Cd2Zn3Se4Te (Imm2, orthorhombic), (1 0 0) facet, film 4.2 angstroms in thickness; DFT (LDA); calculated smallest direct gap: 1.966 eV
Sn2S3Te (P3m1, trigonal), As_S (site 2 of 3), site fraction 1/12; r²SCAN+D3(BJ); density of states within about 0.4 eV of the Fermi level: 0.275 states/eV per atom
Ba2TiSnO6 (Amm2), neutral Sn-on-Ti antisite, 40-atom cell, from the pure elements; DFT (LDA) (remark: doubtful: it includes the strain energy of another functional's geometry); defect formation energy: 4.5 eV
c-ZrO2, Li_i[0], cell size N_atoms = 24; DFT-PBE; net spin moment of the cell: 1.001 μB; largest spin moment on one atom: 0.093 μB
Ni2GaAs (nickel gallium arsenide) (Pmc21, orthorhombic); PET-OMat-S (machine-learned potential); energy of formation: -0.3 eV per atom
spinel ZnGa2O4 (Fd-3m), neutral Zn vacancy, 28-atom cell, from the pure elements; DFT-PBEsol; defect formation energy: 6.5 eV
Al (Fm-3m), (111) surface, 11.5 Å film; RPBE+D3; surface energy: 1.1 J/m² [measured: Al (Fm-3m): mean surface energy 1.14 J/m² (in ultra high vacuum or helium)]
Al6C3N2 (R-3m, rhombohedral), C_Al[0] (next to 1 C and 3 N), cell size N_atoms = 33; DFT-PBE (remark: doubtful: the moment doesn't fit the electron count, so bands are partly filled on this k-mesh); net spin moment of the cell: 0.604 μB; largest spin moment on one atom: 0.056 μB
SrPtAs (P63/mmc), neutral Pt vacancy, 24-atom cell, from the pure elements; DFT-PBE; defect formation energy: 1.2 eV
GeSiO4 (P21/c); DFT-HSE06; calculated band gap: 4.5 eV
intermetallic W5Mo2 (C2/m, monoclinic); PET-OMat-S (machine-learned potential); energy of formation: 0.0 eV per atom
Ga4P3As (R3m), Ge substituting for P (site 1 of 3), 1 in 12; DFT-PBEsol (remark: doubtful); calculated widest gap near the Fermi level: 0.933 eV [measured: GaP0.75As0.25 (alloy, F-43m): band gap 2.12 eV (300 K, indirect, single-crystal epitaxial film, optical measurement)]
HfO2 (hafnium oxide), (001)-oriented film, approx. thickness 8 Å, Se instead of the outermost O; DFT-PBE; electron affinity: 4.7 eV
D019 YAl3 (P63/mmc), Ga substituting for Al, 1 in 18; revPBE; density of states within about 0.4 eV of the Fermi level: 0.327 states/eV per atom
InSb (indium antimonide), (100)-oriented film, approx. thickness 8 Å, Bi instead of the outermost Sb; DFT-PBEsol; density of states within about 0.2 eV of the Fermi level: 0.512 states/eV per atom
intermetallic CuInAl, (110)-oriented film, approx. thickness 9 Å, Tl instead of the outermost In; r²SCAN+D3(BJ); work function: 4.3 eV
HfZrTiGeO8 (I-4, tetragonal), H_i[0], cell size N_atoms = 24; DFT-PBE; net spin moment of the cell: 1 μB; largest spin moment on one atom: 0.422 μB
TaW (Cmmm), (010) surface, 4.6 Å film; DFT-PBE; density of states within about 0.2 eV of the Fermi level: 1.278 states/eV per atom
intermetallic LiZn5 (P-62m, hexagonal); DFT-PBE; density of states within about 0.4 eV of the Fermi level: 0.220 states/eV per atom; shear modulus (Hill average): 33.91 GPa; Young's modulus (Hill average): 86.10 GPa; highest zone-centre vibration of the computed cell: 375.0 cm⁻¹; Drude plasma energy (mean over directions): 7.333 eV; Drude plasma energy (in the basal plane): 6.984 eV
InAlAs2 (indium aluminum arsenide) (P-3m1, trigonal), (10-10) facet, film 6.7 angstroms in thickness; DFT-r2SCAN (remark: doubtful); density of states within about 0.2 eV of the Fermi level: 0.342 states/eV per atom
ScCoTe (scandium cobalt telluride) (F-43m, cubic), (1 1 0) facet, film 10.7 angstroms in thickness; DFT-PBE; electron affinity: 3.4 eV
CoSi2 (R-3m), Au substituting for Co, under -1% of biaxial strain in the (111) plane, 1 in 8; PET-OMat-S (machine-learned potential); substitution energy: 1.9 eV
Mn (Fm-3m, cubic), (3 1 1) facet, film 13.6 angstroms in thickness; MEAM (force field); surface energy: 1.5 J/m²
VTiCN (R3m, rhombohedral), (11-20) facet, film 5.9 angstroms in thickness; DFT-PBEsol; density of states within about 0.2 eV of the Fermi level: 0.594 states/eV per atom
intermetallic NiCu2Al3, (10-10)-oriented film, roughly 7 Å in thickness, a {211} face of the cubic parent, outermost aluminum substituted with indium; DFT-PBEsol; work function: 4.4 eV
Ga3P2As (Cm), neutral P-on-As antisite (site 2 of 2), 36-atom cell; DFT-HSE06; calculated widest gap near the Fermi level: 2.178 eV; calculated gap between filled and empty levels: 2.178 eV
intermetallic Ru2CoCuAl2 (Cmmm, orthorhombic), (1 0 0) facet, film 4.1 angstroms in thickness; DFT-r2SCAN (remark: doubtful: it includes the strain energy of another functional's geometry); surface energy: 2.2 J/m²
intermetallic NiRu (P4/mmm, tetragonal), (1 0 1) facet, film 12.7 angstroms in thickness; DFT-PBE; work function: 5.1 eV
CdCl2 (cadmium chloride) (R-3m, rhombohedral), atomically thin sheet, 3L; HSE06@PBE; ionization potential: 8.9 eV
Ga2AsSb (Pmm2, orthorhombic), Sn_As (site 1 of 2), site fraction 1/6; DFT-PBE; substitution energy: 1.1 eV
K4ZnP2 (potassium zinc phosphide) (R-3m, rhombohedral), V_P[0], cell size N_atoms = 28; DFT-PBE; mean outward shift of the defect site's first shell of neighbours: -0.358 Å; largest shift of a host atom: 0.358 Å
SnSiO4 (C2221, orthorhombic), (1 1 0) facet, film 15.3 angstroms in thickness; HSE06@PBE; calculated smallest direct gap: 4.575 eV